Computed values

Ta2CN (space group #156), (11-20) facet, 4.8 Å thick film by DFT-PBEsol -> average nearest-neighbor distance 2.014 Å, vertical distance between the film's topmost and bottommost nuclei 3.493 Å, separation of the closest pair of atoms 1.995 Å
MoPt2 (space group Immm), (010) surface, 9.8 Å film by DFT-PBEsol -> average nearest-neighbor distance 2.695 Å, vertical distance between the film's topmost and bottommost nuclei 7.806 Å, separation of the closest pair of atoms 2.664 Å
ordered HfSe0.5S1.5, two-dimensional (2D) nanosheet by DFT-PBE -> average nearest-neighbor distance 2.569 Å, separation of the outermost nuclei along the surface normal 3.060 Å, a 3.676 Å, cell length b 6.357 Å, average nearest-neighbor distance around S (CN = 3) 2.551 Å, average nearest-neighbor distance around Se (CN = 3) 2.687 Å
indium aluminum gallium arsenide (In4AlGaAs6) (space group #8), (010) facet, 6.3 Å thick film by DFT-r2SCAN -> average nearest-neighbor distance 2.540 Å, vertical distance between the film's topmost and bottommost nuclei 4.525 Å, separation of the closest pair of atoms 2.501 Å
InBPAs (space group #156), (11-20) facet, 7.4 Å thick film by DFT-PBEsol -> average nearest-neighbor distance 2.107 Å, vertical distance between the film's topmost and bottommost nuclei 6.402 Å, separation of the closest pair of atoms 1.885 Å
zinc selenide (ZnSe), (110)-oriented film, ~8 Å thick, outermost Se replaced by O by DFT-PBEsol -> average nearest-neighbor distance 2.090 Å, separation of the outermost nuclei along the surface normal 4.675 Å, substituent–host NN distance in the slab 1.924 Å
cerium telluride (CeTe), (110)-oriented film, ~8 Å thick, outermost Ce replaced by Y by DFT (LDA) -> average nearest-neighbor distance 3.175 Å, separation of the outermost nuclei along the surface normal 5.379 Å, substituent–host NN distance in the slab 3.091 Å
yttrium aluminum germanide (YAlGe) (space group #63), (100) facet, 6.1 Å thick film by DFT-PBE -> average nearest-neighbor distance 2.782 Å, vertical distance between the film's topmost and bottommost nuclei 4.160 Å, separation of the closest pair of atoms 2.690 Å
HfTiO4 (space group C2/m), (110) surface, 7.2 Å film by DFT-PBEsol -> average nearest-neighbor distance 1.883 Å, vertical distance between the film's topmost and bottommost nuclei 5.961 Å, separation of the closest pair of atoms 1.782 Å
Ta-W-Mo compound Ta2W2Mo3 (space group #12), (110) facet, 8.7 Å thick film by DFT-r2SCAN -> average nearest-neighbor distance 2.644 Å, vertical distance between the film's topmost and bottommost nuclei 7.676 Å, separation of the closest pair of atoms 2.581 Å
MoSiC2 (space group P63mc), (11-20) surface, 4.7 Å film by DFT-PBE -> average nearest-neighbor distance 1.870 Å, vertical distance between the film's topmost and bottommost nuclei 3.260 Å, separation of the closest pair of atoms 1.810 Å
ordered SnS1.5Se0.5 (space group #26), two-dimensional (2D) nanosheet, 1-layer by PBE+D3(BJ) -> average nearest-neighbor distance 2.604 Å, separation of the outermost nuclei along the surface normal 3.114 Å, a 3.700 Å, cell length b 6.399 Å